B2GP-PLYP-D3(BJ)//ωB97X-D3(BJ) gives the gas-phase dissociative ionization e⁻ + ReO3Me → ReO3⁺ + CH3 + 2 e⁻ (remark: not checked against measurements) a thermochemical threshold Eth(0 K) of 13.75 eV.
HSE06 on r2SCAN geometries gives a Zn atom (bonded to 4 O at 1.91 to 2.08 Å) in a-In–Ga–Zn–O with cation ratio In:Ga:Zn = 5:1:3 (defect-free, quenched sample 1) (remark: such values missed their lab check; a learned potential made the glass) a zinc-67 quadrupolar coupling C_Q of 11.6 MHz.
optB88-vdW//rev-vdW-DF2 predicts that the reaction AlH(CH3)2* → Al(CH3)2* + H* on Al-terminated θ-CuAl2(001) precovered with 2.2 acac per nm² (1.83 nm² cell, acac: acetylacetonate) (remark: this method puts whole depositions too far uphill; the surface itself rearranges; the layer rearranges into a lower form than its reference; the layer has a lower arrangement that the search missed) has a reaction energy with each species adsorbed separately of -0.08 eV.
ωB97M-V/SMD//B3LYP-D4 with no outer waters predicts that the water-solvated [WO₂(C₂H₄NO₂)(C₂H₅NO₂)(OH)] complex (distorted octahedral, singlet, ligand bound by 1 amine N and 2 carboxyl O, protonated at amine N; ligand, in any protonation state: glycinate) has a HOMO eigenvalue of -10.295 eV, a lowest unoccupied molecular orbital (LUMO) energy (state may be diffuse) of 0.557 eV, a gas-to-solution transfer energy (continuum solvent model) of -358.4 kJ mol⁻¹ and an electric dipole moment (μ) of 29.92 D.
DD-PBE0 gives amorphous Ga-Zn-O (Ga:Zn = 5:1) containing one interstitial H₂ molecule (Fermi level at the conduction band minimum, against H2 gas) (remark: a learned potential made the glass; not checked against measurements) a standard deviation of the formation energy of intact H₂ over void-adjacent sites in charge state 0 of 0.12 eV.
r2SCAN+rVV10 gives SiMe2(NMe2)2 adsorbed on amorphous HfO2 with 6.7 OH per nm² (coverage 0.84 per nm², intact) (remark: not checked against measurements; one small patch, and a learned potential made the glass) an Ead (negative values indicate attraction to the surface) of -1.23 eV.
r2SCAN+rVV10 predicts that a surface Al atom (bonded to 5 O; 1.4 Å below the adsorbate-free surface's top heavy atom) beside the adsorbed product of the step O-MoF5* + H2O → O-MoF4(OH)* + HF (earlier: MoF6 binds at O-H and loses F as HF) on hydroxylated α-Al2O3(0001), with 15.3 bridging OH per nm² (coverage 0.73 per nm²) (remark: the product may have lower forms) has a smallest bond length d(Al–O) of 1.79 Å and a maximum bond distance r_max(Al–O) of 1.92 Å.
HSE06 predicts that F substituting for O in m-ZrO₂ (charge 0, spin 1/2, on the O site with 3 Zr at a mean 2.09 Å, about C1 symmetry, nucleus: Zr with 7 O at 2.03 to 2.29 Å, 3.95 Å from the atom with the most spin) (remark: hardly checked against measurements for such a metal; much of the isotropic part may be the PAW potential's error; the isotropic part is numerically unsure by about 3 MHz; the orbital term is left out, and may be large; the isotropic part lacks core polarization) has an A(⁹¹Zr) principal value (smallest in magnitude) of 4.78 MHz, a zirconium-91 principal hyperfine coupling (intermediate in magnitude) of 5.60 MHz and a largest-magnitude principal value of the ⁹¹Zr hyperfine tensor of 7.66 MHz.
HSE06 on r2SCAN+rVV10 geometries predicts that wurtzite GaN alloyed with Zn and Nb at 33.3% and 16.7% of the cation sites, respectively (stress-free, one quasi-random Ga24Zn16Nb8N48 cell, uniform polarization reversal through the layered hexagonal structure) has a calculated band gap (at the transition state) of 2.32 eV.
RPBE on rescaled r2SCAN geometries gives a free-standing (111) slab, 0.62 nm thick, of NiSi₂ (space group Fm3̄m, no. 225) (6 atomic layers, both faces Si-terminated and cut 0.78 Å above the next Ni layer, with 8 O atoms/nm² adsorbed in an ordered layer on the top face) (remark: not checked against measurements) a surface binding energy per adsorbed O atom with respect to ½ O₂ (negative if favourable, not ZPE-corrected) of -2.12 eV.
CCSD(T)//ωB97X-D3(BJ) gives gaseous RuCl4 (name: ruthenium tetrachloride) (remark: not checked against measurements) a vertical photodetachment energy of the anion of 4.77 eV.
r2SCAN+rVV10 predicts that the reaction Ge2H6(g) + H* → GeH3* + GeH4(g) (exchange with a surface group; the molecule's Ge atom gives one of its own H atoms to the leaving group, and takes the surface's) at a surface Si atom on H-covered Si(001)-2×1 (2.36 nm² cell) has a Ge-Si bond length of the newly formed bond in the product of 2.37 Å and a Ge-H bond length of the newly formed bond in the product of 1.53 Å.
LAK on r2SCAN geometries gives an O atom (bonded to 3 In and 1 Zn; 3.34 Å from the defect) at interstitial H (charge -1; as a hydroxyl; nearest metals Ga at 2.4 Å, Ga at 2.4 Å, In at 2.6 Å, In at 2.7 Å and In at 2.9 Å) in InGaZnO₄ quenched into the amorphous state at 3 K ps⁻¹ (remark: such values missed their lab check; a learned potential made the glass; metals trap two of the electrons, and in HSE06 such forms are almost never as stable as charge +1) a ¹⁷O C_Q of 2.85 MHz.
r2SCAN gives a defect pair of Cl substituting for S and N substituting for S in 2H-WS₂ (space group P6₃/mmc, no. 194) (2H polytype, at the measured lattice, charge 0, C3v symmetry, local vibrational mode: the 3rd highest of 3, mostly of atoms other than the defect's N, in a phonon gap) (remark: its lab check passed, but had no case like this) a harmonic frequency of 199 1/cm and a harmonic frequency ω with nitrogen-15 substituted for the defect's nitrogen-14 atom of 199 1/cm.
rev-vdW-DF2 predicts that the band of the umbrella of CH3 bonded to Si (9 modes per cell) on amorphous SiO₂ with surface trimethylsilyloxy (2.1 nm⁻²) and OH (2.1 nm⁻²) species (1.5 nm² cell) (remark: such values missed their lab check in r2SCAN+rVV10; one small patch, and a learned potential made the glass) has a mean harmonic wavenumber weighted by IR intensity of 1240 1/cm.
ωB97M-V//ωB97X-D3(BJ) predicts that the vapor-phase elimination of atomic O from MnO₃ to give MnO₂ (remark: not checked against measurements; unsure, as CCSD(T) disagrees; the double hybrid and the other functionals disagree) has a bond dissociation energy D_0 of 3.48 eV.